First-principles data

When BiSe<sub>2</sub> in #12 is calculated with r2SCAN+rVV10, the cell volume per atom is 29 A^3/atom. When ScLa<sub>6</sub>Se<sub>8</sub> in #225 is calculated with r2SCAN+rVV10, the cell volume per atom is 29 A^3/atom. We ran r2SCAN meta-GGA on GdDyO<sub>4</sub>H<sub>2</sub> in #6 and found that its cell volume per atom is 11 A^3/atom. We ran r2SCAN meta-GGA on Y6RuIr5 in Immm and found that its cell volume per atom is 20 A^3/atom. When GaIrRuZr in #216 is calculated with r2SCAN meta-GGA, the cell volume per atom is 16 A^3/atom. We ran r2SCAN meta-GGA on Ga<sub>2</sub>Pt<sub>2</sub>YBa in #164 and found that its cell volume per atom is 23 A^3/atom. When LaNiCu2 in P-1 is calculated with r2SCAN meta-GGA, the cell volume per atom is 17 A^3/atom. When Zn<sub>4</sub>Pt<sub>2</sub>Mg<sub>3</sub> in #164 is calculated with r2SCAN meta-GGA, the cell volume per atom is 15 A^3/atom. When YNb4S8 in P63/mmc is calculated with r2SCAN meta-GGA, the cell volume per atom is 21 A^3/atom. When AlZnCsAs<sub>2</sub> in #67 is calculated with r2SCAN+rVV10, the cell volume per atom is 28 A^3/atom. We ran r2SCAN meta-GGA on WTa<sub>6</sub> in #148 and found that its cell volume per atom is 18 A^3/atom. When C<sub>8</sub>H<sub>10</sub>MnN<sub>4</sub>O<sub>6</sub> in #14 is calculated with r2SCAN+rVV10, the cell volume per atom is 9 A^3/atom. We ran r2SCAN meta-GGA on K2Np3O8(SeO3)2 in P-1 and found that its cell volume per atom is 17 A^3/atom. We ran r2SCAN+rVV10 on YBa<sub>2</sub>Te<sub>3</sub> in #12 and found that its cell volume per atom is 37 A^3/atom. We ran r2SCAN meta-GGA on TiY<sub>3</sub>Na<sub>4</sub>S<sub>8</sub> in #166 and found that its cell volume per atom is 22 A^3/atom. When Zn<sub>2</sub>AgMg<sub>8</sub> in #71 is calculated with r2SCAN meta-GGA, the cell volume per atom is 20 A^3/atom. When CrOHF in #19 is calculated with r2SCAN+U, the cell volume per atom is 10 A^3/atom. We ran r2SCAN meta-GGA on SnMgY<sub>2</sub>C in #123 and found that its cell volume per atom is 21 A^3/atom. We ran r2SCAN meta-GGA on Pt<sub>2</sub>PdCdO<sub>6</sub> in #65 and found that its cell volume per atom is 12 A^3/atom. When Pd5Ag3 in Fmmm is calculated with r2SCAN meta-GGA, the cell volume per atom is 16 A^3/atom. When Sn<sub>6</sub>PdSr<sub>2</sub> in #38 is calculated with r2SCAN meta-GGA, the cell volume per atom is 29 A^3/atom. We ran r2SCAN+rVV10 on Ta<sub>3</sub>Rb<sub>2</sub>Cl<sub>9</sub> in #12 and found that its cell volume per atom is 26 A^3/atom. When Np<sub>2</sub>CsS<sub>5</sub> in #71 is calculated with r2SCAN+rVV10, the cell volume per atom is 26 A^3/atom. We ran r2SCAN+U on Co<sub>2</sub>Ag<sub>4</sub>F<sub>9</sub> in #15 and found that its cell volume per atom is 14 A^3/atom.